Relaxed structures from a DFT study of C substituting for Si at the coincidence interface of Pnma NiSi(010) with two sheets of graphene

They can include metastable forms and reference structures, such as a clean host or a free molecule. Learned potentials proposed many of the starting structures, and made any amorphous part.

A periodic cell (CNi48Si47), relaxed in r2SCAN+rVV10:
96
Lattice="10.1996 0 0 0 10.0119 0 0 0 11.1134" pbc="T T T"
Si 6.255 0.846 0.276
Si 1.137 4.125 0.322
Si 6.248 4.181 0.291
Si 6.248 7.521 0.291
Si 1.137 7.577 0.321
C 1.434 0.846 0.375
Ni 2.725 2.432 0.87
Ni 7.87 2.518 0.855
Ni 2.733 5.853 0.872
Ni 7.858 5.851 0.873
Ni 7.869 9.184 0.856
Ni 2.725 9.27 0.869
Ni 0.312 2.202 1.403
Ni 0.313 9.498 1.404
Ni 0.203 5.851 1.55
Ni 5.3 2.504 1.556
Ni 5.294 5.851 1.555
Ni 5.3 9.198 1.556
Si 8.863 4.144 2.099
Si 3.689 4.16 2.111
Si 3.69 7.544 2.111
Si 8.863 7.559 2.099
Si 3.726 0.845 2.19
Si 8.76 0.845 2.154
Si 1.873 2.491 3.068
Si 6.993 2.524 3.053
Si 1.879 5.851 3.059
Si 6.988 5.85 3.051
Si 1.874 9.211 3.069
Si 6.994 9.178 3.055
Ni 0.293 4.17 3.642
Ni 5.379 4.174 3.637
Ni 0.293 7.534 3.641
Ni 5.379 7.529 3.637
Ni 0.284 0.846 3.663
Ni 5.406 0.845 3.666
Ni 7.933 0.846 4.336
Ni 2.83 4.174 4.319
Ni 7.943 4.187 4.317
Ni 2.83 7.528 4.319
Ni 7.943 7.513 4.317
Ni 2.842 0.846 4.364
Si 4.431 2.515 4.93
Si 9.531 2.52 4.918
Si 4.429 5.851 4.898
Si 9.543 5.851 4.911
Si 4.431 9.187 4.93
Si 9.53 9.183 4.917
Si 1.163 4.181 5.846
Si 6.255 4.181 5.832
Si 1.163 7.521 5.846
Si 6.256 7.521 5.833
Si 1.141 0.845 5.859
Si 6.253 0.846 5.86
Ni 7.85 2.516 6.431
Ni 7.849 5.85 6.417
Ni 2.757 5.851 6.424
Ni 7.85 9.188 6.431
Ni 2.749 2.503 6.451
Ni 2.749 9.201 6.451
Ni 0.199 2.53 7.104
Ni 5.298 2.519 7.123
Ni 0.206 5.851 7.107
Ni 5.296 5.851 7.102
Ni 0.198 9.171 7.104
Ni 5.298 9.183 7.122
Si 3.683 0.846 7.744
Si 8.812 0.846 7.689
Si 3.694 4.181 7.704
Si 8.8 4.189 7.695
Si 3.694 7.522 7.703
Si 8.799 7.513 7.694
Si 1.856 2.508 8.645
Si 6.984 2.519 8.63
Si 1.89 5.852 8.626
Si 6.968 5.851 8.615
Si 1.856 9.194 8.643
Si 6.983 9.183 8.63
Ni 0.257 0.845 9.189
Ni 5.376 0.846 9.207
Ni 0.282 4.202 9.207
Ni 5.374 4.181 9.214
Ni 0.282 7.501 9.206
Ni 5.374 7.521 9.214
Ni 7.948 0.845 9.888
Ni 2.822 4.177 9.902
Ni 7.932 4.197 9.892
Ni 2.822 7.527 9.902
Ni 7.931 7.505 9.892
Ni 2.674 0.844 10.01
Si 9.53 2.511 10.427
Si 9.529 9.191 10.427
Si 4.415 2.501 10.477
Si 4.417 5.851 10.479
Si 9.547 5.851 10.49
Si 4.417 9.202 10.477

A periodic cell (C85Ni65Si64), relaxed in r2SCAN+rVV10 with the first 58 atoms held:
214
Lattice="5.0979 5.5565 0 -10.1958 11.1131 0 0.3987 -1.5391 21.9629" pbc="T T T"
C 0.135 -0.316 16.065
C -0.919 0.656 16.063
C 1.834 1.535 16.065
C -0.594 2.065 16.065
C 0.781 2.507 16.068
C -3.021 2.595 16.069
C -1.647 3.036 16.068
C 3.533 3.387 16.069
C 1.106 3.917 16.067
C -1.322 4.446 16.077
C 2.48 4.359 16.07
C 0.053 4.889 16.073
C -3.749 4.976 16.093
C -2.375 5.417 16.093
C 2.805 5.77 16.07
C -4.802 5.947 16.101
C 0.378 6.3 16.075
C 1.752 6.742 16.068
C -2.049 6.828 16.102
C -0.675 7.27 16.094
C -4.477 7.357 16.11
C -3.103 7.799 16.105
C -6.905 7.886 16.104
C -5.531 8.328 16.111
C -0.35 8.68 16.095
C -7.959 8.858 16.09
C 1.024 9.122 16.084
C -2.778 9.209 16.11
C -5.206 9.739 16.106
C -1.403 9.651 16.106
C -3.831 10.181 16.111
C -7.634 10.268 16.077
C -6.26 10.71 16.086
C -1.078 11.061 16.106
C -8.687 11.239 16.065
C -3.506 11.59 16.111
C -2.132 12.033 16.112
C -5.935 12.12 16.08
C -4.56 12.562 16.097
C -6.988 13.09 16.068
C -4.235 13.972 16.084
C -5.289 14.943 16.072
Si -0.189 -0.457 19.531
Si -2.741 3.088 19.543
Si 2.358 3.109 19.535
Si -5.304 5.098 19.546
Si -0.199 5.089 19.543
Si -2.754 8.647 19.548
Si -7.851 8.66 19.534
Si -5.306 10.656 19.54
Ni 0.627 1.664 19.604
Ni -1.927 6.532 19.612
Ni 3.173 6.527 19.611
Ni -4.482 7.213 19.619
Ni 0.625 7.204 19.621
Ni -7.029 12.102 19.615
Ni -1.935 12.096 19.614
Ni -4.481 12.772 19.607
Si -3.164 4.695 0.845
Si -5.728 6.569 0.84
Si -0.616 6.56 0.847
Si -3.177 10.263 0.843
Si -5.73 12.131 0.845
Si -0.612 1.009 0.859
Ni -2.295 2.508 0.878
Ni 0.253 3.203 0.885
Si 1.935 4.714 0.854
Ni -7.409 8.079 0.886
Ni -2.302 8.068 0.873
Ni -4.857 8.761 0.869
Ni 0.252 8.752 0.877
Si -8.277 10.281 0.861
Ni -7.404 13.636 0.891
Ni -4.855 14.325 0.881
Si 1.197 1.944 2.55
Si -1.344 3.782 2.534
Ni -4.766 5.294 2.511
Ni 0.341 5.289 2.523
Ni -2.212 5.968 2.511
Ni 2.893 5.979 2.54
Si -3.909 7.47 2.504
Si 1.208 7.475 2.524
Si -6.457 9.365 2.52
Si -1.355 9.355 2.507
Ni -4.774 10.864 2.515
Ni -7.318 11.547 2.544
Ni -2.226 11.538 2.516
Si -3.916 13.048 2.528
Si -6.451 14.911 2.543
Ni -9.864 10.87 2.55
Ni -2.312 8.064 4.138
Si -0.622 1.021 4.223
Ni -2.302 2.52 4.204
Ni 0.25 3.211 4.217
Si -3.16 4.696 4.168
Si 1.937 4.727 4.217
Si -5.728 6.574 4.164
Si -0.617 6.564 4.169
Ni -7.412 8.091 4.164
Ni -4.856 8.752 4.166
Ni 0.242 8.753 4.16
Si -3.181 10.248 4.159
Si -8.275 10.277 4.211
Si -5.713 12.137 4.197
Ni -7.401 13.653 4.218
Ni -4.861 14.326 4.195
Ni -4.767 5.272 5.785
Ni 0.334 5.301 5.841
Ni -2.228 5.987 5.809
Si -3.896 7.497 5.847
Si -1.376 9.322 5.828
Si -6.412 9.373 5.823
Ni -2.242 11.517 5.784
Ni -7.317 11.566 5.849
Si 1.199 1.978 5.924
Si -1.358 3.812 5.884
Si 3.761 3.793 5.913
Ni 2.871 6.001 5.9
Si 1.198 7.516 5.864
Ni -9.878 10.878 5.88
Ni -4.744 10.864 5.859
Si -3.912 13.052 5.868
Si -5.785 6.474 7.396
Si -0.65 6.612 7.439
Ni -7.381 8.11 7.384
Si -0.632 1.067 7.549
Ni -2.367 8.134 7.494
Ni 0.219 8.794 7.468
Si -8.246 10.236 7.499
Si -5.742 12.121 7.519
Ni 2.793 2.549 7.575
Ni -2.309 2.627 7.559
Ni 0.221 3.22 7.636
Si 1.859 4.743 7.584
Si -3.303 4.859 7.603
Ni -4.846 8.696 7.553
Si -3.178 10.265 7.568
Ni -4.821 14.286 7.558
Ni -1.28 10.263 8.896
Ni 0.4 -0.24 9.03
Ni 2.879 6.068 9.034
Si -1.451 4.034 9.142
Ni 0.3 5.456 9.092
Ni -2.208 6.177 9.105
Ni -4.76 10.889 9.133
Ni -7.283 11.42 9.098
Si 1.238 1.832 9.204
Si 3.683 4.034 9.159
Si -4.207 7.122 9.209
Si 1.27 7.566 9.205
Si -6.437 9.331 9.218
C -2.833 11.232 9.289
Si -3.624 12.996 9.277
Ni -6.505 7.074 9.491
Si -0.992 8.091 9.512
Ni -5.76 13.178 9.628
C 0.069 -0.42 12.672
C 0.393 0.99 12.679
C 1.768 1.432 12.678
C -0.659 1.961 12.686
C 2.092 2.842 12.676
C 3.466 3.286 12.667
C -0.335 3.371 12.695
C 1.039 3.813 12.685
C -2.763 3.9 12.72
C -1.388 4.343 12.715
C 3.792 4.695 12.675
C -3.815 4.871 12.728
C 1.364 5.223 12.69
C 2.739 5.666 12.683
C -1.064 5.752 12.727
C 0.311 6.194 12.716
C -3.49 6.281 12.735
C -2.116 6.722 12.739
C -5.917 6.809 12.722
C 3.064 7.075 12.692
C -4.542 7.252 12.731
C 0.636 7.604 12.729
C -6.97 7.782 12.71
C 2.011 8.047 12.714
C -1.792 8.133 12.74
C -0.416 8.576 12.741
C -4.218 8.662 12.719
C -2.843 9.105 12.728
C -6.646 9.192 12.699
C -5.27 9.634 12.703
C -9.073 9.721 12.676
C -0.092 9.986 12.733
C -7.698 10.164 12.683
C -2.519 10.514 12.723
C -4.946 11.043 12.692
C -1.145 10.956 12.728
C -3.571 11.486 12.709
C -7.375 11.573 12.675
C -6 12.014 12.668
C -3.247 12.895 12.703
C -5.675 13.426 12.654
C -4.298 13.869 12.678
Si -0.927 2.231 21.148
Si -3.485 5.946 21.145
Si -0.935 7.797 21.148
Si -3.49 11.515 21.15
Si 1.611 0.404 21.152
Ni -4.372 3.765 21.158
Ni 0.731 3.763 21.158
Ni -1.821 4.42 21.16
Ni 3.287 4.426 21.159
Si 1.62 5.943 21.151
Si -6.045 7.802 21.15
Ni -9.469 9.331 21.16
Ni -4.381 9.329 21.157
Ni -6.926 9.987 21.158
Ni -1.83 9.984 21.156
Si -6.032 13.357 21.153

A periodic cell (C85Ni65Si64), relaxed in r2SCAN+rVV10 with the first 58 atoms held:
214
Lattice="5.0979 5.5565 0 -10.1958 11.1131 0 0.3987 -1.5391 21.9629" pbc="T T T"
C 0.135 -0.316 16.065
C -0.919 0.656 16.063
C 1.834 1.535 16.065
C -0.594 2.065 16.065
C 0.781 2.507 16.068
C -3.021 2.595 16.069
C -1.647 3.036 16.068
C 3.533 3.387 16.069
C 1.106 3.917 16.067
C -1.322 4.446 16.077
C 2.48 4.359 16.07
C 0.053 4.889 16.073
C -3.749 4.976 16.093
C -2.375 5.417 16.093
C 2.805 5.77 16.07
C -4.802 5.947 16.101
C 0.378 6.3 16.075
C 1.752 6.742 16.068
C -2.049 6.828 16.102
C -0.675 7.27 16.094
C -4.477 7.357 16.11
C -3.103 7.799 16.105
C -6.905 7.886 16.104
C -5.531 8.328 16.111
C -0.35 8.68 16.095
C -7.959 8.858 16.09
C 1.024 9.122 16.084
C -2.778 9.209 16.11
C -5.206 9.739 16.106
C -1.403 9.651 16.106
C -3.831 10.181 16.111
C -7.634 10.268 16.077
C -6.26 10.71 16.086
C -1.078 11.061 16.106
C -8.687 11.239 16.065
C -3.506 11.59 16.111
C -2.132 12.033 16.112
C -5.935 12.12 16.08
C -4.56 12.562 16.097
C -6.988 13.09 16.068
C -4.235 13.972 16.084
C -5.289 14.943 16.072
Si -0.189 -0.457 19.531
Si -2.741 3.088 19.543
Si 2.358 3.109 19.535
Si -5.304 5.098 19.546
Si -0.199 5.089 19.543
Si -2.754 8.647 19.548
Si -7.851 8.66 19.534
Si -5.306 10.656 19.54
Ni 0.627 1.664 19.604
Ni -1.927 6.532 19.612
Ni 3.173 6.527 19.611
Ni -4.482 7.213 19.619
Ni 0.625 7.204 19.621
Ni -7.029 12.102 19.615
Ni -1.935 12.096 19.614
Ni -4.481 12.772 19.607
Si -3.169 4.695 0.846
Si -5.723 6.563 0.838
Si -3.173 10.253 0.836
Si -5.727 12.137 0.839
Si -0.62 1.01 0.858
Ni -2.303 2.507 0.885
Ni 0.247 3.204 0.888
Si 1.925 4.718 0.86
Si -0.62 6.551 0.854
Ni -7.403 8.077 0.877
Ni -2.303 8.06 0.87
Ni 0.249 8.746 0.875
Ni -4.856 8.755 0.866
Si -8.274 10.276 0.853
Ni -7.407 13.638 0.885
Ni -4.853 14.325 0.881
Si 1.194 1.938 2.543
Si -1.361 3.777 2.542
Ni -4.768 5.285 2.516
Ni 0.326 5.289 2.544
Ni -2.222 5.961 2.523
Ni 2.881 5.981 2.548
Si -3.911 7.463 2.5
Si 1.193 7.471 2.529
Si -1.356 9.34 2.51
Si -6.45 9.363 2.514
Ni -9.863 10.867 2.537
Ni -4.766 10.862 2.502
Ni -7.313 11.548 2.526
Ni -2.22 11.53 2.506
Si -3.903 13.043 2.517
Si -6.454 14.917 2.53
Ni -2.327 8.049 4.149
Si -0.625 1.022 4.209
Ni -2.324 2.519 4.216
Ni 0.239 3.206 4.206
Si -3.181 4.7 4.194
Si 1.928 4.713 4.212
Si -0.642 6.55 4.199
Si -5.72 6.565 4.167
Ni -7.399 8.083 4.157
Ni -4.85 8.746 4.162
Ni 0.234 8.738 4.172
Si -3.185 10.25 4.151
Si -8.263 10.284 4.194
Si -5.702 12.139 4.178
Ni -7.394 13.649 4.196
Ni -4.848 14.33 4.17
Ni -4.793 5.266 5.812
Si -1.375 9.284 5.807
Si -6.411 9.394 5.796
Ni -9.86 10.875 5.848
Ni -4.742 10.875 5.845
Ni -2.236 11.504 5.789
Ni -7.287 11.575 5.838
Si 1.224 1.954 5.883
Si -1.368 3.781 5.89
Si 3.769 3.801 5.884
Ni 0.306 5.296 5.859
Ni -2.248 5.96 5.871
Ni 2.855 5.997 5.863
Si -3.89 7.507 5.88
Si 1.132 7.502 5.909
Si -3.895 13.069 5.85
Si -5.787 6.603 7.355
Ni -7.393 8.152 7.36
Si -0.623 1.03 7.526
Ni -2.347 2.513 7.514
Ni 0.269 3.191 7.532
Si 1.906 4.739 7.549
Si -3.098 10.224 7.514
Si -8.226 10.288 7.506
Si -5.687 12.161 7.51
Ni -4.806 14.35 7.513
Ni 2.827 2.565 7.566
Si -3.265 4.659 7.558
Si -0.689 6.512 7.58
Ni -2.341 8.054 7.585
Ni 0.088 8.731 7.62
Ni -4.853 8.758 7.568
C -1.496 9.579 8.609
Ni -5.042 5.211 8.925
Ni 0.414 -0.227 9.049
Si -1.391 3.803 9.143
Ni 0.339 5.264 9.101
Ni -2.269 5.889 9.079
Ni 2.897 6.062 9.057
Ni -4.602 10.941 9.065
Ni -7.26 11.534 9.085
Si 1.196 1.876 9.168
Si 3.708 4.023 9.173
Si -3.988 7.28 9.197
Si 1.126 7.4 9.18
Si -6.422 9.488 9.222
Si -3.464 13.033 9.236
Ni -6.3 7.29 9.477
Ni -5.602 13.208 9.582
Si -2.289 10.807 9.74
C 0.155 -0.359 12.685
C 0.479 1.051 12.687
C 1.854 1.493 12.69
C -1.948 1.58 12.683
C -0.573 2.022 12.686
C 2.178 2.903 12.684
C 3.552 3.347 12.683
C -0.249 3.432 12.691
C 1.125 3.875 12.685
C -2.676 3.961 12.704
C -1.301 4.403 12.702
C 3.878 4.756 12.683
C -3.728 4.933 12.72
C 1.45 5.284 12.684
C 2.825 5.727 12.679
C -0.977 5.813 12.704
C -3.404 6.342 12.731
C 0.397 6.255 12.695
C -2.029 6.784 12.715
C 0.722 7.665 12.697
C 2.097 8.108 12.694
C -1.705 8.194 12.725
C -0.331 8.637 12.716
C -2.758 9.164 12.75
C -6.559 9.254 12.74
C -5.184 9.696 12.745
C -8.987 9.783 12.7
C -0.005 10.047 12.731
C -7.612 10.225 12.713
C -4.86 11.106 12.737
C -7.289 11.635 12.699
C -5.914 12.076 12.703
C -5.589 13.488 12.686
C -4.212 13.931 12.713
C -5.83 6.873 12.765
C -4.456 7.314 12.752
C -6.883 7.844 12.758
C -4.132 8.724 12.751
C -2.433 10.577 12.762
C -1.056 11.019 12.765
C -3.487 11.55 12.762
C -3.161 12.959 12.751
Si -3.484 5.942 21.142
Si -6.043 7.805 21.146
Si -0.935 7.793 21.147
Si -3.489 11.514 21.148
Si 1.608 0.406 21.152
Si -0.93 2.228 21.152
Ni -4.371 3.761 21.153
Ni 0.728 3.761 21.16
Ni -1.82 4.416 21.16
Ni 3.283 4.426 21.162
Si 1.617 5.941 21.15
Ni -9.471 9.332 21.158
Ni -4.38 9.329 21.156
Ni -6.927 9.989 21.157
Ni -1.827 9.982 21.157
Si -6.033 13.358 21.152

A periodic cell (C85Ni65Si64), relaxed in r2SCAN+rVV10 with the first 58 atoms held:
214
Lattice="5.0979 5.5565 0 -10.1958 11.1131 0 0.3987 -1.5391 21.9629" pbc="T T T"
C 0.135 -0.316 16.065
C -0.919 0.656 16.063
C 1.834 1.535 16.065
C -0.594 2.065 16.065
C 0.781 2.507 16.068
C -3.021 2.595 16.069
C -1.647 3.036 16.068
C 3.533 3.387 16.069
C 1.106 3.917 16.067
C -1.322 4.446 16.077
C 2.48 4.359 16.07
C 0.053 4.889 16.073
C -3.749 4.976 16.093
C -2.375 5.417 16.093
C 2.805 5.77 16.07
C -4.802 5.947 16.101
C 0.378 6.3 16.075
C 1.752 6.742 16.068
C -2.049 6.828 16.102
C -0.675 7.27 16.094
C -4.477 7.357 16.11
C -3.103 7.799 16.105
C -6.905 7.886 16.104
C -5.531 8.328 16.111
C -0.35 8.68 16.095
C -7.959 8.858 16.09
C 1.024 9.122 16.084
C -2.778 9.209 16.11
C -5.206 9.739 16.106
C -1.403 9.651 16.106
C -3.831 10.181 16.111
C -7.634 10.268 16.077
C -6.26 10.71 16.086
C -1.078 11.061 16.106
C -8.687 11.239 16.065
C -3.506 11.59 16.111
C -2.132 12.033 16.112
C -5.935 12.12 16.08
C -4.56 12.562 16.097
C -6.988 13.09 16.068
C -4.235 13.972 16.084
C -5.289 14.943 16.072
Si -0.189 -0.457 19.531
Si -2.741 3.088 19.543
Si 2.358 3.109 19.535
Si -5.304 5.098 19.546
Si -0.199 5.089 19.543
Si -2.754 8.647 19.548
Si -7.851 8.66 19.534
Si -5.306 10.656 19.54
Ni 0.627 1.664 19.604
Ni -1.927 6.532 19.612
Ni 3.173 6.527 19.611
Ni -4.482 7.213 19.619
Ni 0.625 7.204 19.621
Ni -7.029 12.102 19.615
Ni -1.935 12.096 19.614
Ni -4.481 12.772 19.607
Si -3.165 4.693 0.85
Si -5.723 6.561 0.841
Si -3.172 10.251 0.838
Si -5.728 12.136 0.838
Si -0.616 1.012 0.859
Ni -2.302 2.508 0.885
Ni 0.246 3.207 0.882
Si 1.923 4.718 0.856
Si -0.616 6.549 0.855
Ni -7.405 8.075 0.88
Ni -2.3 8.058 0.871
Ni 0.251 8.745 0.877
Ni -4.853 8.753 0.872
Si -8.279 10.277 0.851
Ni -7.407 13.639 0.884
Ni -4.855 14.325 0.88
Si 1.185 1.949 2.545
Si -1.347 3.776 2.544
Ni -4.766 5.279 2.514
Ni 0.331 5.29 2.547
Ni -2.215 5.958 2.528
Ni 2.884 5.983 2.541
Si -3.904 7.457 2.504
Si 1.195 7.476 2.535
Si -1.352 9.331 2.518
Si -6.455 9.375 2.504
Ni -9.865 10.874 2.546
Ni -4.767 10.861 2.504
Ni -2.221 11.524 2.508
Ni -7.32 11.553 2.517
Si -3.908 13.04 2.515
Si -6.455 14.922 2.527
Ni -7.396 8.089 4.134
Si -3.184 10.23 4.147
Si -0.623 1.026 4.216
Ni -2.308 2.517 4.212
Ni 0.241 3.206 4.237
Si -3.175 4.691 4.194
Si 1.925 4.719 4.214
Si -0.631 6.546 4.21
Si -5.724 6.554 4.163
Ni -2.321 8.046 4.163
Ni -4.861 8.741 4.151
Ni 0.237 8.736 4.186
Si -8.258 10.297 4.201
Si -5.721 12.143 4.171
Ni -7.407 13.649 4.18
Ni -4.848 14.336 4.164
Ni -4.79 5.262 5.825
Si -3.936 7.461 5.845
Si -1.392 9.31 5.844
Si -6.426 9.389 5.794
Ni -9.863 10.887 5.84
Ni -4.76 10.873 5.828
Ni -2.245 11.506 5.766
Si -3.869 13.053 5.804
Si 1.232 1.967 5.924
Si -1.373 3.767 5.933
Si 3.753 3.785 5.859
Ni 0.322 5.28 5.873
Ni -2.247 5.954 5.86
Ni 2.864 5.983 5.889
Si 1.208 7.5 5.879
Ni -7.285 11.585 5.865
Si -5.889 6.487 7.419
Ni -7.387 8.168 7.387
Ni -4.773 14.335 7.359
Si -0.675 1.014 7.537
Si -0.636 6.595 7.483
Ni -2.385 8.058 7.495
Ni -4.884 8.696 7.534
Ni 0.214 8.776 7.472
Si -3.207 10.228 7.47
Si -8.237 10.312 7.537
Si -5.636 12.197 7.53
Ni -2.342 2.564 7.646
Ni 2.842 2.583 7.613
Ni 0.243 3.149 7.623
Si 1.945 4.65 7.564
Si -3.26 4.806 7.64
Ni 0.19 -0.472 8.998
C 3.671 4.109 9
Ni 0.358 5.306 9.01
Si 1.161 1.676 9.119
Si -1.407 3.985 9.148
Ni -5.107 5.202 9.055
Ni 2.905 5.846 9.097
Ni -2.132 6.175 9.144
Ni -4.603 11.031 9.143
Ni -7.204 11.565 9.075
Si -4.061 7.261 9.158
Si 1.125 7.4 9.217
Si -6.376 9.52 9.203
Si -3.573 13.149 9.257
Si -1.081 8.543 9.425
Ni -6.342 7.33 9.513
Ni -5.745 13.632 9.488
Si -2.272 10.833 9.607
C 0.157 -0.304 12.66
C 0.481 1.106 12.66
C 1.857 1.548 12.665
C -1.946 1.635 12.668
C -0.571 2.077 12.664
C 2.18 2.958 12.655
C 3.555 3.401 12.654
C -0.247 3.487 12.675
C 1.128 3.929 12.661
C -2.674 4.016 12.713
C -1.299 4.459 12.702
C 3.88 4.81 12.652
C -3.726 4.988 12.74
C 1.452 5.339 12.668
C 2.827 5.782 12.655
C -0.975 5.868 12.719
C 0.399 6.31 12.703
C -2.028 6.839 12.746
C 0.724 7.72 12.721
C -6.882 7.899 12.749
C 2.099 8.163 12.699
C -6.557 9.309 12.732
C -8.985 9.838 12.683
C -5.183 9.751 12.743
C -7.61 10.28 12.699
C -4.859 11.161 12.731
C -7.287 11.69 12.682
C -5.912 12.131 12.694
C -3.16 13.013 12.742
C -5.587 13.542 12.672
C -4.211 13.985 12.701
C -3.402 6.397 12.754
C -5.829 6.927 12.767
C -4.454 7.369 12.765
C -1.704 8.249 12.764
C -0.328 8.692 12.754
C -4.13 8.779 12.763
C -2.756 9.22 12.775
C -0.004 10.102 12.758
C -2.432 10.631 12.775
C -1.055 11.074 12.777
C -3.485 11.605 12.759
Si -0.93 2.23 21.149
Si -3.484 5.942 21.144
Si -6.042 7.802 21.149
Si -0.934 7.793 21.148
Si -3.489 11.514 21.149
Si 1.608 0.405 21.151
Ni -4.371 3.761 21.155
Ni 0.728 3.761 21.155
Ni -1.82 4.416 21.163
Ni 3.284 4.427 21.162
Si 1.617 5.941 21.151
Ni -9.471 9.332 21.159
Ni -4.38 9.328 21.155
Ni -6.927 9.988 21.156
Ni -1.827 9.981 21.157
Si -6.033 13.36 21.152

A periodic cell (C85Ni65Si64), relaxed in r2SCAN+rVV10 with the first 58 atoms held:
214
Lattice="5.0979 5.5565 0 -10.1958 11.1131 0 0.3987 -1.5391 21.9629" pbc="T T T"
C 0.135 -0.316 16.065
C -0.919 0.656 16.063
C 1.834 1.535 16.065
C -0.594 2.065 16.065
C 0.781 2.507 16.068
C -3.021 2.595 16.069
C -1.647 3.036 16.068
C 3.533 3.387 16.069
C 1.106 3.917 16.067
C -1.322 4.446 16.077
C 2.48 4.359 16.07
C 0.053 4.889 16.073
C -3.749 4.976 16.093
C -2.375 5.417 16.093
C 2.805 5.77 16.07
C -4.802 5.947 16.101
C 0.378 6.3 16.075
C 1.752 6.742 16.068
C -2.049 6.828 16.102
C -0.675 7.27 16.094
C -4.477 7.357 16.11
C -3.103 7.799 16.105
C -6.905 7.886 16.104
C -5.531 8.328 16.111
C -0.35 8.68 16.095
C -7.959 8.858 16.09
C 1.024 9.122 16.084
C -2.778 9.209 16.11
C -5.206 9.739 16.106
C -1.403 9.651 16.106
C -3.831 10.181 16.111
C -7.634 10.268 16.077
C -6.26 10.71 16.086
C -1.078 11.061 16.106
C -8.687 11.239 16.065
C -3.506 11.59 16.111
C -2.132 12.033 16.112
C -5.935 12.12 16.08
C -4.56 12.562 16.097
C -6.988 13.09 16.068
C -4.235 13.972 16.084
C -5.289 14.943 16.072
Si -0.189 -0.457 19.531
Si -2.741 3.088 19.543
Si 2.358 3.109 19.535
Si -5.304 5.098 19.546
Si -0.199 5.089 19.543
Si -2.754 8.647 19.548
Si -7.851 8.66 19.534
Si -5.306 10.656 19.54
Ni 0.627 1.664 19.604
Ni -1.927 6.532 19.612
Ni 3.173 6.527 19.611
Ni -4.482 7.213 19.619
Ni 0.625 7.204 19.621
Ni -7.029 12.102 19.615
Ni -1.935 12.096 19.614
Ni -4.481 12.772 19.607
Si -3.168 4.694 0.848
Si -5.728 6.563 0.843
Si -3.175 10.256 0.84
Si -5.729 12.134 0.84
Si -0.612 1.011 0.856
Ni -2.299 2.506 0.879
Ni 0.25 3.205 0.886
Si 1.929 4.715 0.856
Si -0.62 6.551 0.852
Ni -7.406 8.077 0.88
Ni -2.305 8.061 0.866
Ni 0.249 8.746 0.878
Ni -4.856 8.755 0.873
Si -8.275 10.278 0.855
Ni -7.405 13.637 0.885
Ni -4.854 14.325 0.876
Si 1.195 1.947 2.55
Si -1.345 3.781 2.533
Ni -4.772 5.284 2.515
Ni 0.334 5.288 2.54
Ni -2.218 5.962 2.52
Ni 2.891 5.977 2.537
Si -3.906 7.463 2.507
Si 1.2 7.47 2.525
Si -1.365 9.338 2.513
Si -6.459 9.368 2.516
Ni -9.861 10.869 2.541
Ni -4.771 10.864 2.508
Ni -2.227 11.53 2.515
Ni -7.318 11.551 2.531
Si -3.91 13.046 2.518
Si -6.45 14.914 2.533
Si -0.606 1.012 4.22
Ni -2.294 2.508 4.187
Ni 0.243 3.201 4.23
Si -3.167 4.681 4.177
Si 1.935 4.714 4.208
Si -5.729 6.565 4.164
Si -0.646 6.552 4.188
Ni -7.409 8.091 4.157
Ni -2.328 8.055 4.169
Ni -4.862 8.744 4.159
Ni 0.229 8.745 4.156
Si -3.187 10.238 4.154
Si -8.269 10.29 4.208
Si -5.713 12.146 4.178
Ni -7.399 13.653 4.208
Ni -4.852 14.334 4.176
Ni -4.779 5.264 5.796
Ni 0.314 5.278 5.832
Si 1.228 7.507 5.817
Si -6.414 9.373 5.814
Ni -4.761 10.871 5.83
Ni -2.251 11.519 5.77
Si 1.212 1.963 5.918
Si -1.401 3.756 5.933
Si 3.789 3.789 5.894
Ni -2.265 5.94 5.853
Ni 2.885 5.996 5.87
Si -3.932 7.472 5.862
Si -1.386 9.316 5.852
Ni -9.86 10.886 5.893
Ni -7.296 11.573 5.855
Si -3.9 13.075 5.856
Si -5.858 6.446 7.424
Si -0.639 6.645 7.36
Ni -7.385 8.128 7.39
Ni 0.245 8.766 7.406
Si 1.909 4.695 7.508
Ni -2.388 8.074 7.486
Si -3.201 10.206 7.457
Si -8.219 10.27 7.523
Si -5.674 12.146 7.52
Ni -4.797 14.331 7.535
Si -0.667 1.064 7.577
Ni 2.832 2.55 7.569
Ni 0.232 3.211 7.601
Ni -4.878 8.65 7.585
Ni -2.391 2.604 7.695
Si -3.302 4.856 7.706
C 1.247 7.303 8.93
Ni 0.394 -0.233 9.039
Ni 0.384 5.519 8.972
Ni 2.745 6.118 9.009
Si -1.337 4.082 9.083
Ni -2.024 6.247 9.13
Ni -0.191 10.565 9.084
Ni -4.632 10.922 9.105
Ni -7.248 11.508 9.092
Si 1.237 1.846 9.169
Si 3.664 4.072 9.164
Si -4.058 7.109 9.178
Si -6.406 9.461 9.225
Si -3.514 13.028 9.258
Ni -6.315 7.269 9.507
Si -0.386 8.064 9.509
Ni -5.658 13.237 9.599
Si -2.379 10.851 9.662
C 0.128 -0.36 12.671
C 0.452 1.049 12.669
C 1.827 1.492 12.678
C -1.976 1.579 12.664
C -0.6 2.021 12.664
C 2.151 2.902 12.669
C 3.525 3.345 12.67
C -0.277 3.431 12.671
C 1.098 3.873 12.666
C -2.704 3.96 12.701
C -1.329 4.402 12.691
C 3.851 4.754 12.667
C -3.756 4.932 12.734
C 1.422 5.283 12.667
C 2.798 5.725 12.661
C -1.005 5.812 12.71
C -3.431 6.341 12.75
C 0.37 6.254 12.694
C -2.057 6.783 12.739
C 0.695 7.664 12.71
C 2.07 8.107 12.687
C -0.358 8.636 12.744
C -6.586 9.253 12.74
C -5.211 9.695 12.749
C -9.014 9.781 12.692
C -7.639 10.224 12.708
C -4.887 11.104 12.739
C -7.316 11.633 12.692
C -5.941 12.074 12.699
C -5.616 13.486 12.678
C -4.239 13.929 12.707
C -5.858 6.871 12.773
C -4.483 7.313 12.766
C -6.911 7.843 12.758
C -1.733 8.193 12.757
C -4.159 8.723 12.763
C -2.784 9.164 12.77
C -0.032 10.047 12.757
C -2.459 10.576 12.778
C -1.083 11.018 12.783
C -3.514 11.548 12.767
C -3.188 12.957 12.751
Si -0.928 2.231 21.148
Si -3.487 5.943 21.144
Si -6.043 7.802 21.149
Si -0.934 7.795 21.147
Si -3.489 11.513 21.148
Si 1.609 0.405 21.151
Ni -4.372 3.762 21.159
Ni 0.729 3.762 21.157
Ni -1.822 4.417 21.159
Ni 3.285 4.427 21.162
Si 1.617 5.941 21.151
Ni -9.47 9.332 21.157
Ni -4.38 9.327 21.158
Ni -6.927 9.987 21.157
Ni -1.828 9.981 21.156
Si -6.033 13.359 21.151
